DFT-r2SCAN run on BaCeCs2O4 in P2/m finished: energy above hull = 21 meV/atom, cohesive energy = 4.93 eV/atom, density = 5.86 g/cm³
DFT-r2SCAN run on Mg6Ir5Cu in Cmmm finished: electrons per atom (filled shells, Ir 5d) = 8.6, band centre from the Fermi level (filled shells, Ir 5d) = -1.97 eV, electrons per atom (filled shells, Cu 3d) = 9.8, band centre from the Fermi level (filled shells, Cu 3d) = -2.84 eV
DFT-HSE06 run on KBaFeO3 in Cmce finished: calculated band gap = 4.45 eV
DFT-r2SCAN run on Tl2Zn(H2P2O7)2·2H2O in P-1 finished: energy above hull = 0.0 meV/atom, cohesive energy = 4.41 eV/atom, density = 3.87 g/cm³, formation energy with spin-orbit coupling = -1.708 eV/atom
DFT-r2SCAN run on Pd2ZnAl in Fm-3m finished: unscreened plasma energy of free electrons = 8.35 eV, lowest plasmon = 15.58 eV, plasmonic quality −ε1/ε2 at 633 nm = 2.8, sunlight absorbed by an opaque piece = 23 %, daylight through a 10 nm film = 61 %, mean interband ε2 from 800 to 2500 nm = 2.4
DFT-r2SCAN run on As2LaO2YZn2 in P4mm finished: mean Bader charge (La) = 2.01 e, mean Bader charge (Y) = 2.16 e, mean Bader charge (Zn) = 0.52 e, mean Bader charge (As) = -1.21 e, mean Bader charge (O) = -1.39 e
DFT-r2SCAN run on LaPd8In2 in C2/m finished: mean Bader charge (La) = 1.46 e, mean Bader charge (Pd) = -0.37 e, mean Bader charge (In) = 0.74 e
r2SCAN+rVV10 run on HgLiRbS2 in I-4m2 finished: calculated least direct gap = 1.50 eV, calculated band gap with spin-orbit coupling = 1.49 eV
DFT-r2SCAN run on Li4Np3S8Y in R-3m finished: formation energy = -1.95 eV/atom
DFT-r2SCAN run on Ca2ClFO in C2/m finished: volume = 18.6 Å³/atom
r2SCAN+rVV10 run on Br3Fr2K in P-3m1 finished: formation energy = -1.94 eV/atom
r2SCAN+rVV10 run on AgCaI4Li in Imma finished: volume = 34.7 Å³/atom